Relaxed structures from a DFT study of a Si vacancy near the interface of pseudomorphic Si on Si0.75Ge0.25(001)

They can include metastable forms and reference structures, such as a clean host or a free molecule. Learned potentials proposed many of the starting structures, and made any amorphous part.

A periodic cell (Ge30Si209, charge -2), relaxed in r2SCAN:
239
Lattice="12.287 0 0 0 12.287 0 0 0 32.6992" pbc="T T T"
Si 8.001 0.572 0.662
Si 11.684 1.838 0.668
Si 3.074 3.025 0.681
Si 6.747 4.292 0.659
Ge 10.45 5.498 0.695
Si 1.854 6.718 0.688
Si 5.526 7.97 0.682
Ge 9.214 9.192 0.692
Ge 0.644 10.376 0.669
Si 4.324 11.639 0.684
Si 3.705 1.197 2.049
Si 2.437 4.865 2.03
Si 6.168 6.135 2.023
Ge 7.388 2.438 2.051
Si 11.081 3.639 2.077
Si 9.847 7.351 2.094
Si 1.248 8.533 2.083
Si 4.909 9.802 2.061
Si 8.559 11.053 2.063
Ge 0.024 12.285 2.062
Si 1.89 0.596 3.435
Si 5.528 1.795 3.428
Si 9.254 3.04 3.443
Si 0.615 4.295 3.427
Ge 4.292 5.529 3.405
Si 7.987 6.753 3.404
Si 11.692 7.951 3.447
Si 3.073 9.203 3.436
Si 6.737 10.431 3.432
Ge 10.409 11.659 3.466
Ge 1.228 2.442 4.833
Ge 4.921 3.645 4.839
Ge 8.616 4.908 4.817
Si 0.009 6.119 4.821
Si 3.65 7.371 4.805
Si 7.366 8.579 4.755
Si 11.079 9.786 4.795
Si 2.494 11.061 4.792
Si 6.148 12.276 4.806
Si 9.815 1.242 4.858
Si 7.963 0.642 6.184
Si 11.644 1.838 6.23
Si 3.062 3.072 6.243
Si 6.771 4.287 6.223
Si 10.48 5.511 6.212
Si 1.841 6.74 6.186
Ge 5.531 7.951 6.167
Ge 9.22 9.16 6.164
Ge 0.626 10.458 6.185
Si 4.302 11.717 6.164
Si 1.221 8.576 7.541
Si 12.285 0.027 7.6
Si 3.689 1.235 7.578
Si 7.371 2.46 7.578
Si 11.06 3.683 7.594
Si 2.454 4.919 7.579
Si 6.14 6.107 7.582
Si 9.815 7.315 7.576
Ge 4.928 9.873 7.559
Ge 8.617 11.076 7.572
Si 1.845 0.644 8.944
Si 5.525 1.877 8.934
Si 9.208 3.067 8.95
Si 4.3 5.502 8.94
Si 7.978 6.72 8.928
Si 0.617 4.313 8.953
Ge 11.661 7.997 8.956
Ge 3.031 9.237 8.954
Si 6.77 10.459 8.956
Si 10.468 11.692 8.978
Ge 6.168 0.037 10.328
Si 9.817 1.236 10.319
Si 1.256 2.487 10.309
Si 4.909 3.688 10.329
Si 8.564 4.901 10.303
Si 0.023 6.142 10.332
Ge 7.382 8.595 10.328
Si 2.396 11.101 10.324
Ge 3.691 7.345 10.354
Si 11.052 9.865 10.361
Si 8.016 0.654 11.735
Ge 11.686 1.837 11.696
Si 3.065 3.103 11.7
Si 6.744 4.314 11.695
Ge 10.412 5.578 11.681
Si 1.82 6.755 11.734
Si 5.544 7.965 11.736
Si 9.219 9.267 11.728
Si 0.606 10.462 11.717
Ge 4.251 11.708 11.709
Si 3.634 1.279 13.089
Si 7.378 2.5 13.069
Ge 11.044 3.719 13.127
Si 2.462 4.932 13.086
Si 6.145 6.139 13.095
Si 9.785 7.427 13.082
Si 1.243 8.626 13.063
Ge 4.916 9.823 13.118
Si 8.606 11.1 13.1
Si 0.004 12.276 13.109
Ge 11.655 8.049 14.447
Si 1.835 0.618 14.461
Ge 5.51 1.887 14.463
Si 9.156 3.135 14.483
Si 0.644 4.33 14.458
Si 4.292 5.561 14.458
Si 7.971 6.789 14.459
Si 3.038 9.22 14.485
Si 6.781 10.481 14.479
Si 10.443 11.707 14.466
Si 6.129 0.013 15.838
Si 3.677 7.392 15.835
Si 7.368 8.628 15.823
Si 2.445 11.077 15.828
Ge 9.809 1.286 15.862
Ge 1.236 2.486 15.861
Si 4.896 3.757 15.86
Si 8.563 4.967 15.855
Ge 0.012 6.16 15.861
Si 11.042 9.898 15.853
Si 7.933 0.642 17.217
Si 3.087 3.148 17.249
Si 6.715 4.37 17.232
Si 10.409 5.548 17.213
Si 1.867 6.806 17.239
Si 5.522 8.023 17.183
Si 9.2 9.246 17.185
Si 0.607 10.491 17.203
Si 4.284 11.703 17.186
Si 11.667 1.92 17.272
Si 3.684 1.27 18.548
Si 9.816 7.404 18.537
Si 4.902 9.86 18.535
Si 8.582 11.086 18.545
Si 12.285 0.049 18.568
Si 7.344 2.503 18.557
Si 11.073 3.779 18.635
Si 2.443 4.983 18.627
Si 6.069 6.208 18.612
Si 1.222 8.65 18.572
Si 1.843 0.687 19.913
Si 5.504 1.897 19.922
Si 9.199 3.097 19.905
Si 7.972 6.786 19.89
Si 11.648 8.005 19.901
Si 3.081 9.264 19.911
Si 6.745 10.466 19.894
Si 10.43 11.694 19.891
Si 0.613 4.473 20.044
Si 4.207 5.671 20.042
Si 6.127 0.026 21.246
Si 9.827 1.244 21.24
Si 8.578 4.932 21.242
Si 7.379 8.621 21.244
Si 11.078 9.86 21.226
Si 2.429 11.103 21.232
Si 1.223 2.536 21.268
Si 4.862 3.75 21.276
Si 0.065 6.376 21.47
Si 3.495 7.526 21.467
Si 7.989 0.606 22.586
Si 11.697 1.781 22.59
Si 6.74 4.315 22.594
Si 10.438 5.521 22.569
Si 5.526 8.018 22.569
Si 9.245 9.195 22.576
Si 0.713 10.172 22.568
Si 4.28 11.698 22.588
Si 3.013 3.226 22.655
Si 1.536 7.679 23.254
Si 3.662 1.286 23.917
Si 7.372 2.453 23.927
Si 11.08 3.657 23.921
Si 2.359 5.186 23.937
Si 6.113 6.155 23.936
Si 9.831 7.332 23.944
Si 4.921 9.834 23.939
Si 8.622 11.034 23.921
Si 0.058 12.131 23.854
Si 11.862 7.831 25.044
Si 3.008 8.984 25.039
Si 1.849 0.534 25.24
Si 10.5 11.604 25.24
Si 5.53 1.817 25.27
Si 9.235 3.036 25.265
Si 0.646 4.256 25.276
Si 4.279 5.488 25.282
Si 7.979 6.728 25.27
Si 6.778 10.421 25.268
Si 11.162 9.686 26.476
Si 2.461 10.886 26.468
Si 9.858 1.168 26.595
Si 1.234 2.385 26.595
Si 4.926 3.652 26.617
Si 8.606 4.877 26.618
Si 12.278 6.093 26.6
Si 3.714 7.349 26.598
Si 7.388 8.569 26.618
Si 6.151 12.251 26.61
Si 3.076 3.016 27.949
Si 1.856 6.715 27.933
Si 9.292 9.155 27.893
Si 0.642 10.371 27.894
Si 4.276 11.576 27.89
Si 8.005 0.568 27.95
Si 11.687 1.794 27.961
Si 6.767 4.254 27.97
Si 10.453 5.484 27.966
Si 5.544 7.947 27.963
Si 3.687 1.151 29.271
Si 7.387 2.406 29.314
Si 11.067 3.639 29.317
Si 2.466 4.874 29.294
Si 6.15 6.103 29.314
Si 9.838 7.331 29.302
Si 1.247 8.555 29.29
Si 4.93 9.787 29.298
Si 8.645 10.998 29.272
Si 0.024 12.215 29.274
Si 1.853 0.562 30.646
Si 5.528 1.783 30.646
Si 11.687 7.946 30.644
Si 6.783 10.405 30.635
Si 10.47 11.632 30.642
Si 9.223 3.025 30.671
Si 0.632 4.265 30.659
Si 4.302 5.488 30.663
Si 7.99 6.726 30.658
Si 3.09 9.171 30.653
Si 9.851 1.183 32.019
Si 1.242 2.415 32.007
Si 4.91 3.637 32.011
Si 8.587 4.877 32.004
Si 0.03 6.118 32.007
Si 3.692 7.334 32.027
Si 7.352 8.562 32.004
Si 11.067 9.787 31.984
Si 2.506 11.022 32.001
Si 6.165 12.241 32.009

A periodic cell (Ge30Si209, charge -2), relaxed in r2SCAN:
239
Lattice="12.287 0 0 0 12.287 0 0 0 32.6992" pbc="T T T"
Si 7.953 0.586 0.662
Si 11.647 1.858 0.674
Si 3.044 3.051 0.689
Si 6.708 4.304 0.656
Ge 10.4 5.519 0.677
Si 1.818 6.739 0.685
Si 5.49 7.989 0.683
Ge 9.17 9.208 0.679
Ge 0.608 10.395 0.668
Si 4.28 11.66 0.695
Si 2.41 4.89 2.033
Si 6.139 6.151 2.019
Ge 12.283 0.016 2.063
Si 3.675 1.219 2.056
Ge 7.357 2.453 2.052
Si 11.046 3.663 2.07
Si 9.815 7.369 2.085
Si 1.221 8.553 2.082
Si 4.883 9.82 2.063
Si 8.528 11.067 2.058
Si 1.865 0.609 3.438
Si 5.504 1.807 3.431
Si 9.23 3.049 3.441
Si 0.588 4.311 3.423
Ge 4.271 5.542 3.406
Si 7.964 6.762 3.4
Si 11.666 7.961 3.44
Si 3.051 9.214 3.437
Si 6.716 10.441 3.433
Ge 10.384 11.666 3.462
Si 6.137 -0.001 4.806
Ge 1.212 2.457 4.831
Ge 4.906 3.657 4.841
Ge 8.603 4.917 4.814
Si 12.281 6.131 4.818
Si 3.637 7.383 4.807
Si 7.353 8.587 4.754
Si 11.064 9.795 4.791
Si 2.481 11.073 4.792
Si 9.803 1.25 4.856
Si 7.956 0.645 6.183
Si 11.636 1.84 6.229
Si 3.053 3.076 6.243
Si 6.764 4.29 6.223
Si 10.472 5.512 6.21
Si 1.833 6.742 6.185
Ge 5.524 7.954 6.167
Ge 9.212 9.16 6.162
Ge 0.618 10.459 6.182
Si 4.296 11.72 6.164
Si 1.223 8.578 7.54
Si 0.002 0.029 7.598
Si 3.692 1.238 7.576
Si 7.374 2.463 7.577
Si 11.063 3.684 7.594
Si 2.455 4.923 7.58
Si 6.141 6.109 7.583
Si 9.815 7.315 7.574
Ge 4.931 9.877 7.558
Ge 8.62 11.078 7.569
Si 1.856 0.636 8.942
Si 5.533 1.874 8.934
Si 9.216 3.061 8.949
Si 4.308 5.497 8.941
Si 7.984 6.713 8.928
Si 0.626 4.306 8.954
Ge 11.668 7.989 8.953
Ge 3.04 9.23 8.953
Si 6.779 10.455 8.954
Si 10.477 11.685 8.974
Ge 6.188 0.033 10.326
Si 9.837 1.228 10.316
Si 1.279 2.478 10.308
Si 4.926 3.684 10.331
Si 8.58 4.894 10.303
Si 0.039 6.136 10.331
Ge 7.399 8.591 10.325
Si 2.416 11.093 10.323
Ge 3.709 7.341 10.356
Si 11.07 9.857 10.356
Si 8.043 0.642 11.733
Ge 11.715 1.819 11.689
Si 3.092 3.086 11.704
Si 6.768 4.303 11.698
Ge 10.433 5.565 11.679
Si 1.842 6.74 11.733
Si 5.569 7.955 11.738
Si 9.242 9.255 11.724
Si 0.63 10.443 11.711
Ge 4.279 11.691 11.709
Si 3.674 1.259 13.092
Si 7.416 2.487 13.07
Ge 11.084 3.701 13.115
Si 2.494 4.917 13.086
Si 6.179 6.131 13.097
Si 9.815 7.416 13.078
Si 1.275 8.611 13.061
Ge 4.955 9.811 13.126
Si 8.639 11.086 13.097
Si 0.036 12.255 13.102
Ge 11.689 8.029 14.443
Si 1.872 0.587 14.453
Ge 5.56 1.853 14.468
Si 9.208 3.115 14.474
Si 0.68 4.307 14.455
Si 4.33 5.541 14.456
Si 8.012 6.778 14.463
Si 3.076 9.199 14.484
Si 6.829 10.463 14.491
Si 10.482 11.68 14.461
Ge 1.272 2.451 15.846
Si 4.95 3.732 15.845
Si 8.636 4.953 15.839
Si 3.727 7.375 15.834
Si 7.426 8.615 15.842
Si 2.491 11.054 15.83
Ge 9.851 1.257 15.851
Ge 0.057 6.142 15.856
Si 11.086 9.874 15.853
Si 6.19 12.274 15.865
Si 8.011 0.606 17.247
Si 3.136 3.098 17.214
Si 6.799 4.331 17.189
Si 10.468 5.541 17.228
Si 1.916 6.782 17.23
Si 5.573 8.004 17.187
Si 9.266 9.225 17.215
Si 0.651 10.464 17.201
Si 4.333 11.671 17.195
Si 11.705 1.879 17.258
Si 3.732 1.242 18.545
Si 0.036 0.014 18.567
Si 7.41 2.487 18.552
Si 11.113 3.737 18.611
Si 2.505 4.931 18.573
Si 6.191 6.165 18.552
Si 9.901 7.396 18.587
Si 1.282 8.628 18.57
Si 4.955 9.835 18.561
Si 8.671 11.054 18.6
Si 1.881 0.637 19.894
Si 5.572 1.858 19.901
Si 9.251 3.095 19.919
Si 4.348 5.547 19.906
Si 8.038 6.778 19.907
Si 3.118 9.236 19.931
Si 6.808 10.444 19.918
Si 0.677 4.386 19.979
Si 11.75 8.016 19.963
Si 10.535 11.649 19.975
Si 6.176 0.011 21.248
Si 1.259 2.478 21.247
Si 9.861 1.238 21.255
Si 4.952 3.698 21.253
Si 8.66 4.948 21.275
Si 3.739 7.373 21.269
Si 7.446 8.609 21.276
Si 2.48 11.096 21.263
Si 0.146 6.257 21.395
Si 11.23 9.836 21.391
Si 8.012 0.613 22.596
Si 11.691 1.868 22.596
Si 3.099 3.071 22.597
Si 6.794 4.322 22.605
Si 10.514 5.59 22.628
Si 5.576 8.019 22.592
Si 9.299 9.222 22.626
Si 4.338 11.659 22.584
Si 2.004 6.958 22.827
Si 0.843 10.383 22.819
Si 12.279 0.009 23.92
Si 3.672 1.206 23.931
Si 7.376 2.455 23.939
Si 11.079 3.709 23.947
Si 2.496 4.924 23.927
Si 6.173 6.166 23.949
Si 4.644 9.735 23.926
Si 8.546 11.034 23.95
Si 9.988 7.433 24.015
Si 2.16 8.912 24.61
Si 6.602 10.382 25.21
Si 1.808 0.613 25.293
Si 5.514 1.823 25.273
Si 9.219 3.072 25.283
Si 0.633 4.332 25.29
Si 4.311 5.524 25.301
Si 8.048 6.78 25.277
Si 11.948 8.086 25.294
Si 10.419 11.652 25.278
Si 3.464 7.44 26.397
Si 2.305 10.867 26.394
Si 9.801 1.21 26.624
Si 1.206 2.468 26.625
Si 4.901 3.663 26.622
Si 8.58 4.911 26.629
Si 12.255 6.165 26.64
Si 7.296 8.592 26.598
Si 11.018 9.799 26.634
Si 6.077 12.229 26.592
Si 5.364 7.977 27.826
Si 4.161 11.566 27.829
Si 7.928 0.585 27.947
Si 11.646 1.837 27.975
Si 3.049 3.057 27.973
Si 6.727 4.286 27.969
Si 10.417 5.514 27.974
Si 1.831 6.73 27.956
Si 9.146 9.21 27.952
Si 0.572 10.45 27.95
Si 3.631 1.153 29.249
Si 6.049 6.161 29.245
Si 4.852 9.799 29.246
Si 7.33 2.429 29.311
Si 11.024 3.674 29.332
Si 2.433 4.903 29.322
Si 9.775 7.366 29.302
Si 1.196 8.591 29.289
Si 8.556 11.048 29.316
Si 12.261 12.276 29.319
Si 5.47 1.798 30.636
Si 7.906 6.756 30.619
Si 11.637 7.975 30.639
Si 3.042 9.195 30.646
Si 6.689 10.427 30.629
Si 1.816 0.6 30.665
Si 9.172 3.046 30.669
Si 0.593 4.289 30.672
Si 4.267 5.518 30.669
Si 10.409 11.671 30.659
Si 9.802 1.214 32.033
Si 1.208 2.446 32.024
Si 4.871 3.657 32.006
Si 8.523 4.908 31.979
Si 12.274 6.148 32.005
Si 3.653 7.364 32.026
Si 7.298 8.586 31.989
Si 11.025 9.815 31.983
Si 2.47 11.046 32.002
Si 6.104 12.263 32.011

A periodic cell (Ge30Si209, charge -1, net moment 1 μB), relaxed in r2SCAN:
239
Lattice="12.287 0 0 0 12.287 0 0 0 32.6992" pbc="T T T"
Si 7.972 0.603 0.665
Si 11.657 1.88 0.666
Si 3.049 3.068 0.686
Si 6.72 4.333 0.663
Ge 10.411 5.539 0.68
Si 1.829 6.755 0.689
Si 5.503 8.006 0.688
Ge 9.187 9.222 0.69
Ge 0.62 10.41 0.671
Si 4.295 11.674 0.694
Si 2.415 4.902 2.034
Si 6.147 6.17 2.03
Ge 0.003 0.035 2.059
Si 3.683 1.233 2.051
Ge 7.363 2.47 2.05
Si 11.051 3.677 2.07
Si 9.825 7.383 2.093
Si 1.229 8.566 2.086
Si 4.891 9.834 2.066
Si 8.539 11.082 2.063
Si 1.872 0.62 3.435
Si 5.51 1.817 3.429
Si 9.236 3.06 3.441
Si 0.593 4.32 3.424
Ge 4.276 5.551 3.409
Si 7.973 6.775 3.408
Si 11.676 7.971 3.446
Si 3.058 9.224 3.439
Si 6.724 10.451 3.435
Ge 10.394 11.679 3.464
Si 6.138 0.008 4.805
Ge 1.213 2.463 4.83
Ge 4.908 3.663 4.841
Ge 8.605 4.924 4.818
Si 12.284 6.137 4.821
Si 3.639 7.389 4.809
Si 7.356 8.597 4.758
Si 11.068 9.804 4.794
Si 2.482 11.081 4.791
Si 9.804 1.259 4.856
Si 7.957 0.648 6.183
Si 11.637 1.843 6.229
Si 3.054 3.078 6.242
Si 6.765 4.291 6.223
Si 10.474 5.515 6.212
Si 1.835 6.744 6.187
Ge 5.526 7.957 6.168
Ge 9.216 9.165 6.164
Ge 0.621 10.463 6.184
Si 4.297 11.724 6.163
Si 1.22 8.578 7.54
Si -0.001 0.029 7.598
Si 3.689 1.238 7.576
Si 7.371 2.463 7.577
Si 11.06 3.684 7.595
Si 2.452 4.921 7.581
Si 6.138 6.107 7.582
Si 9.813 7.315 7.575
Ge 4.927 9.877 7.557
Ge 8.616 11.079 7.57
Si 1.852 0.633 8.942
Si 5.529 1.869 8.933
Si 9.213 3.057 8.949
Si 4.304 5.491 8.941
Si 7.98 6.707 8.927
Si 0.623 4.301 8.955
Ge 11.665 7.984 8.954
Ge 3.037 9.225 8.952
Si 6.775 10.45 8.954
Si 10.474 11.682 8.974
Ge 6.18 0.026 10.325
Si 9.829 1.222 10.316
Si 1.272 2.471 10.311
Si 4.918 3.676 10.332
Si 8.571 4.886 10.304
Si 0.031 6.128 10.332
Ge 7.388 8.58 10.323
Si 2.408 11.086 10.321
Ge 3.699 7.332 10.355
Si 11.061 9.85 10.355
Si 8.034 0.63 11.732
Ge 11.705 1.809 11.69
Si 3.085 3.074 11.707
Si 6.759 4.29 11.7
Ge 10.424 5.553 11.679
Si 1.833 6.727 11.734
Si 5.558 7.941 11.736
Si 9.231 9.24 11.718
Si 0.622 10.432 11.708
Ge 4.271 11.68 11.707
Si 3.665 1.243 13.094
Si 7.404 2.471 13.071
Ge 11.068 3.687 13.118
Si 2.479 4.902 13.088
Si 6.162 6.115 13.097
Si 9.8 7.402 13.075
Si 1.261 8.597 13.058
Ge 4.939 9.796 13.121
Si 8.622 11.067 13.09
Si 0.025 12.241 13.099
Ge 11.675 8.011 14.438
Si 10.466 11.653 14.448
Si 1.86 0.569 14.452
Ge 5.552 1.831 14.473
Si 9.192 3.096 14.479
Si 0.664 4.287 14.459
Si 4.314 5.519 14.459
Si 7.994 6.762 14.459
Si 3.061 9.181 14.48
Si 6.812 10.443 14.484
Ge 9.832 1.221 15.837
Ge 1.255 2.427 15.849
Si 4.931 3.705 15.85
Si 8.609 4.938 15.839
Si 3.706 7.355 15.831
Si 7.403 8.597 15.837
Si 11.069 9.852 15.848
Si 2.472 11.032 15.827
Ge 0.036 6.124 15.854
Si 6.177 12.243 15.869
Si 8.004 0.57 17.248
Si 11.682 1.826 17.243
Si 3.117 3.07 17.224
Si 6.773 4.316 17.195
Si 10.444 5.519 17.222
Si 1.895 6.759 17.228
Si 5.549 7.984 17.183
Si 9.246 9.203 17.205
Si 0.634 10.436 17.198
Si 4.312 11.644 17.194
Si 7.391 2.457 18.534
Si 3.71 1.204 18.555
Si 11.072 3.68 18.568
Si 2.48 4.909 18.574
Si 6.145 6.15 18.561
Si 9.868 7.377 18.579
Si 1.256 8.601 18.571
Si 4.928 9.81 18.56
Si 8.673 11.018 18.613
Si 0.024 12.259 18.578
Si 1.863 0.588 19.92
Si 5.553 1.852 19.884
Si 9.228 3.049 19.901
Si 0.628 4.303 19.918
Si 4.295 5.557 19.938
Si 8.002 6.756 19.898
Si 3.091 9.206 19.938
Si 6.785 10.428 19.902
Si 11.721 7.973 19.954
Si 10.547 11.594 20.01
Si 6.195 0.018 21.221
Si 1.244 2.445 21.24
Si 4.919 3.687 21.241
Si 8.606 4.899 21.24
Si 9.866 1.205 21.253
Si 0.046 6.133 21.302
Si 3.613 7.367 21.334
Si 7.399 8.594 21.259
Si 2.492 11.047 21.302
Si 11.253 9.758 21.45
Si 8.016 0.611 22.592
Si 11.698 1.829 22.595
Si 3.076 3.067 22.585
Si 6.757 4.302 22.588
Si 10.441 5.517 22.585
Si 5.523 7.997 22.586
Si 9.259 9.189 22.617
Si 4.363 11.709 22.56
Si 1.75 6.853 22.776
Si 0.91 10.326 22.934
Si 3.69 1.233 23.93
Si 7.374 2.457 23.931
Si 11.059 3.674 23.937
Si 2.425 4.91 23.902
Si 6.117 6.146 23.931
Si 4.891 9.858 23.904
Si 8.611 11.048 23.936
Si 9.83 7.339 23.964
Si 0.038 12.28 23.959
Si 2.797 9.375 24.92
Si 11.787 7.96 25.101
Si 4.245 5.556 25.249
Si 1.838 0.68 25.306
Si 5.519 1.867 25.276
Si 9.211 3.065 25.283
Si 0.603 4.312 25.284
Si 7.96 6.746 25.275
Si 6.738 10.454 25.267
Si 10.458 11.66 25.285
Si 3.512 7.494 26.412
Si 11.086 9.756 26.536
Si 6.127 0.012 26.618
Si 9.823 1.219 26.629
Si 1.212 2.498 26.648
Si 4.886 3.72 26.613
Si 8.576 4.91 26.627
Si 12.241 6.177 26.577
Si 7.342 8.604 26.605
Si 2.423 11.068 26.557
Si 5.411 8.026 27.847
Si 1.806 6.792 27.906
Si 9.218 9.214 27.925
Si 0.592 10.444 27.925
Si 4.266 11.672 27.936
Si 7.968 0.619 27.971
Si 11.657 1.852 27.983
Si 3.06 3.099 27.979
Si 6.725 4.309 27.968
Si 10.425 5.533 27.955
Si 3.662 1.233 29.305
Si 7.343 2.463 29.321
Si 11.035 3.699 29.325
Si 2.44 4.962 29.291
Si 6.065 6.185 29.252
Si 9.8 7.378 29.297
Si 1.21 8.615 29.293
Si 4.884 9.831 29.281
Si 8.592 11.052 29.301
Si 12.274 12.279 29.303
Si 7.926 6.782 30.619
Si 11.651 7.992 30.642
Si 6.732 10.442 30.641
Si 1.824 0.617 30.663
Si 5.502 1.842 30.673
Si 9.186 3.078 30.671
Si 0.606 4.325 30.655
Si 4.271 5.552 30.663
Si 3.056 9.218 30.653
Si 10.429 11.682 30.657
Si 9.814 1.234 32.024
Si 1.216 2.473 32.009
Si 4.88 3.698 32.018
Si 8.535 4.933 31.983
Si -0.001 6.168 32.008
Si 3.665 7.386 32.033
Si 7.32 8.602 32.002
Si 11.039 9.831 31.988
Si 2.48 11.067 32.006
Si 6.127 12.281 32.017

A periodic cell (Ge30Si209, charge -1, net moment 1 μB), relaxed in r2SCAN:
239
Lattice="12.287 0 0 0 12.287 0 0 0 32.6992" pbc="T T T"
Si 8.014 0.62 0.656
Si 11.689 1.881 0.671
Si 3.079 3.07 0.69
Si 6.761 4.34 0.664
Ge 10.46 5.537 0.697
Si 1.864 6.756 0.692
Si 5.543 8.008 0.68
Ge 9.227 9.228 0.693
Ge 0.655 10.412 0.671
Si 4.335 11.677 0.686
Si 3.709 1.231 2.049
Si 2.44 4.902 2.038
Si 6.177 6.174 2.029
Ge 0.027 0.033 2.06
Ge 7.39 2.475 2.051
Si 11.083 3.674 2.081
Si 9.854 7.385 2.097
Si 1.256 8.566 2.086
Si 4.92 9.835 2.059
Si 8.569 11.092 2.056
Si 1.895 0.619 3.434
Si 5.532 1.82 3.427
Si 9.258 3.063 3.445
Si 0.619 4.319 3.432
Ge 4.301 5.554 3.407
Si 7.997 6.779 3.409
Si 11.7 7.974 3.449
Si 3.083 9.226 3.435
Si 6.749 10.458 3.427
Ge 10.416 11.681 3.466
Si 6.151 0.008 4.803
Ge 1.229 2.458 4.833
Ge 4.921 3.663 4.84
Ge 8.617 4.926 4.819
Si 0.01 6.137 4.824
Si 3.653 7.39 4.806
Si 7.371 8.602 4.755
Si 11.081 9.804 4.795
Si 2.497 11.079 4.789
Si 9.816 1.258 4.857
Si 7.965 0.648 6.183
Si 11.646 1.844 6.23
Si 3.064 3.079 6.243
Si 6.773 4.293 6.223
Si 10.482 5.517 6.213
Si 1.845 6.747 6.186
Ge 5.537 7.96 6.165
Ge 9.225 9.168 6.165
Ge 0.631 10.465 6.183
Si 4.306 11.725 6.161
Si 1.219 8.577 7.54
Si 12.285 0.027 7.598
Si 3.689 1.236 7.576
Si 7.37 2.462 7.577
Si 11.058 3.683 7.595
Si 2.451 4.921 7.579
Si 6.137 6.108 7.58
Si 9.811 7.315 7.575
Ge 4.926 9.876 7.556
Ge 8.614 11.077 7.572
Si 1.847 0.634 8.941
Si 5.525 1.869 8.932
Si 9.207 3.057 8.949
Si 4.3 5.492 8.939
Si 7.975 6.707 8.928
Si 0.616 4.303 8.952
Ge 11.66 7.986 8.954
Ge 3.032 9.226 8.95
Si 6.769 10.448 8.954
Si 10.468 11.681 8.975
Ge 6.165 0.022 10.324
Si 9.813 1.219 10.316
Si 1.254 2.471 10.306
Si 4.904 3.674 10.329
Si 8.556 4.884 10.304
Si 0.015 6.127 10.332
Ge 7.372 8.576 10.325
Si 2.393 11.084 10.319
Ge 3.684 7.331 10.353
Si 11.044 9.848 10.356
Si 8.014 0.627 11.731
Ge 11.685 1.811 11.688
Si 3.062 3.076 11.7
Si 6.739 4.287 11.699
Ge 10.405 5.554 11.68
Si 1.815 6.729 11.732
Si 5.536 7.936 11.738
Si 9.21 9.238 11.721
Si 0.603 10.433 11.707
Ge 4.251 11.679 11.704
Si 3.63 1.243 13.083
Si 7.373 2.466 13.069
Ge 11.04 3.686 13.118
Si 2.452 4.901 13.085
Si 6.131 6.106 13.101
Si 9.769 7.398 13.08
Si 1.233 8.596 13.057
Ge 4.908 9.792 13.117
Si 8.591 11.063 13.092
Si 12.283 12.24 13.096
Si 1.828 0.57 14.448
Ge 11.644 8.01 14.439
Si 10.435 11.653 14.445
Ge 5.507 1.833 14.462
Si 9.158 3.094 14.476
Si 0.636 4.289 14.455
Si 4.279 5.511 14.466
Si 7.956 6.757 14.463
Si 3.029 9.18 14.479
Si 6.773 10.441 14.484
Ge 9.794 1.219 15.834
Ge 1.222 2.429 15.844
Si 8.561 4.927 15.841
Si 3.664 7.351 15.831
Si 7.351 8.591 15.84
Si 11.028 9.851 15.846
Si 2.428 11.03 15.824
Si 4.884 3.69 15.859
Ge 12.285 6.12 15.852
Si 6.111 12.246 15.853
Si 7.932 0.584 17.211
Si 11.65 1.831 17.234
Si 3.073 3.048 17.244
Si 6.718 4.311 17.205
Si 10.4 5.51 17.211
Si 1.855 6.754 17.228
Si 5.494 7.984 17.196
Si 9.195 9.202 17.195
Si 0.591 10.435 17.197
Si 4.256 11.64 17.2
Si 7.337 2.447 18.536
Si 3.642 1.172 18.593
Si 11.036 3.679 18.564
Si 2.445 4.904 18.574
Si 6.087 6.149 18.572
Si 9.818 7.366 18.559
Si 1.204 8.595 18.568
Si 4.85 9.807 18.576
Si 8.569 11.037 18.557
Si 12.266 12.265 18.57
Si 5.503 1.827 19.898
Si 9.182 3.057 19.888
Si 0.598 4.302 19.912
Si 7.956 6.756 19.888
Si 11.659 7.971 19.931
Si 6.713 10.431 19.891
Si 10.421 11.65 19.908
Si 1.796 0.527 19.984
Si 4.242 5.554 19.966
Si 3.013 9.189 19.972
Si 9.803 1.22 21.239
Si 1.211 2.441 21.244
Si 4.896 3.676 21.244
Si 8.577 4.906 21.229
Si 7.314 8.589 21.236
Si 6.104 12.27 21.249
Si 0.028 6.141 21.293
Si 11.042 9.825 21.283
Si 3.543 7.361 21.381
Si 2.329 10.937 21.417
Si 7.96 0.604 22.588
Si 11.646 1.861 22.583
Si 3.068 3.041 22.586
Si 6.747 4.295 22.584
Si 10.426 5.533 22.558
Si 5.485 7.971 22.594
Si 9.163 9.215 22.558
Si 4.261 11.637 22.606
Si 1.688 6.84 22.853
Si 0.461 10.26 22.884
Si 12.256 0.023 23.925
Si 3.684 1.211 23.938
Si 7.374 2.459 23.932
Si 11.063 3.711 23.927
Si 2.474 4.895 23.902
Si 6.183 6.154 23.931
Si 9.925 7.422 23.879
Si 4.931 9.821 23.947
Si 8.61 11.064 23.933
Si 12.029 8.181 24.791
Si 8.067 6.788 25.25
Si 1.828 0.624 25.272
Si 5.532 1.844 25.277
Si 9.224 3.085 25.272
Si 0.641 4.315 25.27
Si 4.322 5.526 25.261
Si 3.108 9.219 25.282
Si 6.778 10.451 25.284
Si 10.442 11.708 25.293
Si 0.079 6.303 26.426
Si 11.174 9.792 26.461
Si 6.156 0.007 26.627
Si 9.831 1.255 26.638
Si 1.239 2.473 26.626
Si 4.938 3.697 26.621
Si 8.638 4.943 26.609
Si 3.717 7.379 26.603
Si 7.42 8.607 26.611
Si 2.467 11.062 26.603
Si 10.531 5.609 27.864
Si 1.858 6.779 27.923
Si 9.315 9.218 27.887
Si 0.625 10.45 27.934
Si 7.996 0.628 27.979
Si 11.69 1.862 27.975
Si 3.091 3.086 27.969
Si 6.789 4.316 27.963
Si 5.569 7.99 27.951
Si 4.31 11.682 27.965
Si 0.023 0.004 29.303
Si 3.706 1.244 29.322
Si 7.389 2.474 29.325
Si 11.098 3.75 29.273
Si 2.472 4.943 29.297
Si 6.164 6.152 29.315
Si 9.869 7.387 29.275
Si 1.256 8.616 29.293
Si 4.942 9.83 29.298
Si 8.656 11.051 29.277
Si 9.249 3.107 30.642
Si 8.018 6.774 30.641
Si 11.7 7.994 30.643
Si 6.796 10.447 30.637
Si 1.862 0.621 30.666
Si 5.546 1.859 30.681
Si 0.644 4.323 30.66
Si 4.312 5.546 30.666
Si 3.102 9.218 30.656
Si 10.472 11.689 30.656
Si 6.175 0 32.01
Si 9.859 1.253 32.006
Si 1.246 2.471 32.015
Si 4.915 3.703 32.031
Si 8.599 4.929 32
Si 0.039 6.168 32.011
Si 3.701 7.383 32.032
Si 7.37 8.602 31.999
Si 11.077 9.834 31.985
Si 2.517 11.068 32.004
